First-principles data

| Crystal | Space group | Case | experimental value | Method | Result |
|---|---|---|---|---|---|
| MnGeAs<sub>2</sub> | I-42d, No. 122 | on the r2SCAN structure | - | G₀W₀@HSE06 | calculated band gap 1.80 eV |
| HfAu<sub>2</sub> | I4/mmm, No. 139 | - | - | HSE06 hybrid DFT | volume 18.4 Å³ per atom |
| spinel MnFe<sub>2</sub>O<sub>4</sub> | Fd-3m, No. 227 | - | formation enthalpy = -1226 kJ/mol (cubic, 298 K) | vdW-DF-cx | formation energy -1.42 eV per atom |
| Tl<sub>4</sub>CdI<sub>6</sub> | P4/mnc, No. 128 | on the r2SCAN+rVV10 structure | band gap = 2.8 eV | TASK | calculated band gap 3.38 eV |
| B3 MgS | - | on the r2SCAN structure | - | HISS | calculated least direct gap 5.09 eV |
| Rb<sub>3</sub>Ta<sub>2</sub>AsS<sub>11</sub> | Cc, No. 9 | on the r2SCAN+rVV10 structure | optical gap = 2.21 eV (powder, electronic absorption spectroscopy) | an optimally tuned hybrid with spin-orbit coupling | calculated least direct gap 3.37 eV |
| CsCl-type TmZn | - | - | - | MS2 | formation energy -0.34 eV per atom |
| chalcopyrite CdGeP<sub>2</sub> | - | - | band gap = 1.8 eV (0 K) | r²SCAN+D3 | calculated least direct gap 1.35 eV |
| Ag<sub>2</sub>Nb(S<sub>2</sub>)(P<sub>2</sub>S<sub>6</sub>) | Pnma, No. 62 | - | - | PBE+D3 | formation energy -0.40 eV per atom |
| barite-type SrSO<sub>4</sub> | - | - | - | PBE+D3 | electronic permittivity 2.81 |
| CaF2-type CoSi<sub>2</sub> | - | - | formation enthalpy = -24.6 kcal/mol (298 K) | RPBE | formation energy -0.42 eV per atom |
| A15 Cr<sub>3</sub>Ga | - | - | a = 4.645 Å (Cr3Si type) | r2SCAN meta-GGA | lattice constant a 4.859 Å |